{"formula": "loss of one H atom from adsorbed CH₃CH₂CH to the Ru(10-15) surface, leaving CH₃CH₂C* and H*", "xc": "r2SCAN+rVV10//rev-vdW-DF2", "remark": "not checked against measurements", "energy of reaction with all species adsorbed separately [eV]": -0.73}